Simulation summary

Formula & Case & Functional & Remark & Result \\
\hline
adsorbate-free β-Si3N4(0001) & C atom (in C2H5Ga; bonded to 3 H and C) of reacted GaEt3 (split into C2H5Ga (on N) and 2 × C2H5 (on Si)), coverage 0.67 × 10¹⁴ cm⁻² & PBEsol ΔSCF on r²SCAN+rVV10 geometries & not checked against measurements; the surface is metastable, as it has a lower form; other products may be lower & C 1s core-level shift (CLS) referenced to the C atom with 3 H and one C as neighbors in an isolated GaEt3 molecule 0.84 eV \\
hydroxyl-covered monoclinic HfO2(-111) with OH densities of 2.3 nm⁻² (terminal) and 2.3 nm⁻² (bridging) & C atom (bonded to O and S, and to O of the surface) of intact adsorbed COS, coverage 0.76 × 10¹⁴ cm⁻² & r²SCAN ΔSCF on r²SCAN+rVV10 geometries & not checked against measurements; at best metastable, as a reacted form is lower; less sure, as electrons probably drifted into a level that the hole pulls down & C 1s binding energy shift relative to C bonded to O and S in gas-phase COS -1.57 eV; final-state (screening) part of the C 1s shift relative to C bonded to O and S in gaseous COS -2.12 eV \\
SiO2/4H-SiC(11-20) stack & C atom (bonded to 3 Si at 1.77 to 1.79 Å; 2.1 Å from the defect's centre; 2.0 Å into the 4H-SiC from the interface) at a Si vacancy (charge -2; spin moment 2 μB; 3.8 Å into the 4H-SiC from the interface) in a stack & HSE06 ΔSCF & atoms' shifts narrowly missed their lab check; one small model of the interface; the mean of any spin-split line & ΔBE(C 1s) vs. the interior average of defect-free 4H-SiC -2.59 eV \\
bare Cu(111) & C atom (bonded to H, C and Co, and to 3 Cu of the surface) of intact adsorbed dicobalt hexacarbonyl tert-butylacetylene, coverage 0.67 per nm² & r²SCAN ΔSCF on r²SCAN+rVV10 geometries & not checked against measurements; partly dissociated, with a bond stretched by over 18% & core-level C 1s binding-energy shift (relative to C bonded to H, C and 2 Co in gaseous CCTBA, after adding the adsorbate-free surface's work function) -2.00 eV; initial-state part of the C 1s shift (relative to C bonded to H, C and 2 Co in gaseous CCTBA, after adding the adsorbate-free surface's work function) 0.34 eV; final-state (screening) part of the C 1s shift (relative to C bonded to H, C and 2 Co in gaseous CCTBA, after adding the adsorbate-free surface's work function) -2.34 eV \\
α-cristobalite SiO2(101) with 4.9 single silanols per nm² & C atom (in a molecule with no bond to the surface; bonded to 2 H, C and As; one of 3 alike) of intact adsorbed AsEt3, coverage 0.61 per nm² & HSE06 ΔSCF on r²SCAN+rVV10 geometries & not checked against measurements & core-level C 1s binding-energy shift (relative to C bonded to 2 H, C and As in gaseous AsEt3) 0.01 eV \\
gaseous trimethylaluminium (AlMe3) & C atom (bonded to 3 H and Al; one of 3 alike), single molecule in vacuum & CCSD(T) with a fixed core hole on r²SCAN+rVV10 geometries & its lab check passed, but lacked some of these elements & EB(C 1s) − EB(C 1s of C bonded to 4 H in gas-phase CH4) -1.41 eV \\
bare, unpassivated (001) surface of the C54 polymorph of TiSi2 & C atom (bonded to O and Co, and to 2 Si and Ti of the surface; one of 4 alike) of intact adsorbed dicobalt hexacarbonyl tert-butylacetylene, coverage 0.64 × 10¹⁴ cm⁻² & r²SCAN ΔSCF on r²SCAN+rVV10 geometries & not checked against measurements; the thin slab distorts; the surface is metastable, as it has a lower form; partly dissociated, with a bond stretched by over 18% & core-level C 1s binding-energy shift (relative to C bonded to O and Co in gaseous CCTBA, a mean over 6 such atoms, after adding the adsorbate-free surface's work function) -4.95 eV; initial-state part of the C 1s shift (relative to C bonded to O and Co in gaseous CCTBA, a mean over 6 such atoms, after adding the adsorbate-free surface's work function) -1.53 eV; final-state (screening) part of the C 1s shift (relative to C bonded to O and Co in gaseous CCTBA, a mean over 6 such atoms, after adding the adsorbate-free surface's work function) -3.42 eV \\
hydroxylated monoclinic ZrO2(-111), with 4.5 bridging OH per nm² & C atom (bonded to 3 H and C; one of 2 alike) of intact adsorbed AlMe2(OiPr), coverage 0.75 per nm² & r²SCAN ΔSCF on r²SCAN+rVV10 geometries & not checked against measurements; a bond of the surface opens & C 1s binding energy shift relative to C bonded to 3 H and C in gas-phase AlMe2(OiPr) -1.01 eV; initial-state part of the C 1s shift (relative to C bonded to 3 H and C in gaseous AlMe2(OiPr)) 0.03 eV; final-state shift ΔEf of the C 1s level relative to C bonded to 3 H and C in gaseous Me2Al(O-i-Pr) -1.04 eV \\
W(110) (clean surface) & C atom (bonded to 2 H and 2 C; C-C 1.52 Å) of intact adsorbed BuNH2, coverage 0.88 × 10¹⁴ cm⁻² & r²SCAN ΔSCF on r²SCAN+rVV10 geometries & not checked against measurements & core-level C 1s binding-energy shift (relative to C bonded to 2 H and 2 C in gaseous BuNH2, 1.52 and 1.52 Å from its heavy neighbours, after adding the adsorbate-free surface's work function) -0.62 eV; initial-state part of the C 1s shift (relative to C bonded to 2 H and 2 C in gaseous BuNH2, 1.52 and 1.52 Å from its heavy neighbours, after adding the adsorbate-free surface's work function) 1.29 eV; final-state (screening) part of the C 1s shift (relative to C bonded to 2 H and 2 C in gaseous BuNH2, 1.52 and 1.52 Å from its heavy neighbours, after adding the adsorbate-free surface's work function) -1.91 eV \\
p(2×2) asymmetric-dimer reconstruction of clean Ge(100) & C atom (bonded to H and 2 C, and to Ge of the surface; one of 2 alike) of intact adsorbed benzene, coverage 0.78 × 10¹⁴ cm⁻² & PBEsol ΔSCF on r²SCAN+rVV10 geometries & not checked against measurements & core-level C 1s binding-energy shift (relative to C bonded to H and 2 C in gaseous C6H6) -1.32 eV \\
bare GaN (10-10) substrate & C atom (bonded to 3 H and Al; one of 2 alike) of intact adsorbed AlMe2(OiPr), coverage 1.01 × 10¹⁴ cm⁻² & r²SCAN ΔSCF on r²SCAN+rVV10 geometries & not checked against measurements; at best metastable, as a reacted form is lower & C 1s core-electron binding energy shift (ΔCEBE) relative to C attached to 3 H and Al in an isolated (CH3)2AlOCH(CH3)2 molecule -1.81 eV; initial-state part of the C 1s shift (relative to C bonded to 3 H and Al in gaseous AlMe2(OiPr)) -0.51 eV; final-state (screening) component of the C 1s core-level shift relative to C bonded to 3 H and one Al neighbour in gaseous dimethylaluminium isopropoxide -1.30 eV \\
Mo(110) (clean surface) & C atom (in C10H9Ni; bonded to H and 2 C, and to 2 Mo of the surface) of reacted NiCp2 (split into C10H9Ni (on Mo) and H (on Mo)), coverage 0.89 × 10¹⁴ cm⁻² & r²SCAN ΔSCF on r²SCAN+rVV10 geometries & not checked against measurements; other products may be lower & C 1s BE shift from C with 4 bonded H neighbors in CH4 vapor (WF of the adsorbate-free surface added) -2.26 eV; C 1s binding-energy shift excluding final-state relaxation, with the pre-adsorption surface work function added (reference: C bonded to 4 H in gas-phase CH4) 2.17 eV; final-state (FS) term of the C 1s CLS (ref. C bound to 4 H in CH4 gas, adsorbate-free surface WF added) -4.43 eV \\
bare Cu2O(111) & C atom (bonded to 2 H, O and C) of intact adsorbed EtOH, coverage 0.81 per nm² & r²SCAN ΔSCF on r²SCAN+rVV10 geometries & not checked against measurements; another termination may be more stable; the surface is metastable, as it has a lower form; includes a rearrangement of the slab; less sure, as electrons probably drifted into a level that the hole pulls down & ΔBE C 1s vs. C bonded to 2 H, O and C in EtOH(g) -0.21 eV; final-state (screening) part of the C 1s shift (relative to C bonded to 2 H, O and C in gaseous EtOH) -1.79 eV \\
amorphous Al2O3 with 7.2 OH per nm² & C atom (bonded to 2 H, N and C; one of 4 alike) of intact adsorbed SiH2(NEt2)2, coverage 0.45 per nm² & HSE06 ΔSCF on r²SCAN+rVV10 geometries & not checked against measurements; one small patch, and a learned potential made the glass; the surface is metastable, as it has a lower form & ΔEB C 1s (ref. C bonded to 2 H, N and C in gaseous BDEAS) -0.09 eV \\
(OH + H)/Si(100)-(2×1) (one pair per dimer, all OH on one side of the row) & C atom (in a molecule with no bond to the surface; bonded to H, C and N; one of 2 alike) of intact adsorbed 1,3-dimethylimidazol-2-ylidene, coverage 0.85 × 10¹⁴ cm⁻² & PBEsol ΔSCF on r²SCAN+rVV10 geometries & not checked against measurements; the surface is metastable, as it has a lower form; at best metastable, as a reacted form is lower & core-level C 1s binding-energy shift (relative to C bonded to H, C and N in gaseous IMe) 0.31 eV \\
Rh(111) (clean surface) & C atom (bonded to 3 H and Si) of intact adsorbed SiMeCl3, coverage 1.01 × 10¹⁴ cm⁻² & RPBE ΔSCF on r²SCAN+rVV10 geometries & not checked against measurements; at best metastable, as a reacted form is lower & core-level C 1s binding-energy shift (relative to C bonded to 3 H and Si in gaseous SiMeCl3, after adding the adsorbate-free surface's work function) -1.27 eV \\